crystal; system; theory; remark; result
rearranged form of bare monoclinic HfO2(001), then modified (O replaced by 2 F: 5.7 per nm²); recoil ejection of HfF from the surface, kick along the outward normal to the group HfF as a whole, which has 3 Hf-O and 3 Hf-F bonds to the surface and whose Hf lies 1.69 Å below the highest atom, 1.06 nm² cell at 0 K, one trajectory after a recoil of 12.41 eV, the departing fragment being the kicked atoms with any ligands that hung on them, less any that have broken away; r2SCAN molecular dynamics; may be off, as the trajectory didn't conserve energy well; "force pulling the departing fragment back (at 183.32 fs) 0.85 eV/Å; force pulling the departing fragment back (at 240.32 fs) 0.67 eV/Å; force pulling the departing fragment back (at 306.18 fs) 0.95 eV/Å"
hydroxylated (101) face of α-cristobalite SiO₂ with 4.9 OH nm⁻² present as single silanols; band of the O-H stretch of OH bonded to Hf (one mode per cell) at the reacting site after the step O-Hf(OMe)3* + H2O → O-Hf(OH)(OMe)2* + MeOH (earlier: Hf(OMe)4 monomer binds at O-H and loses OMe as MeOH), 1.6 nm² surface cell; PBEsol; the product may have lower forms; mean length of the stretching bonds 0.972 Å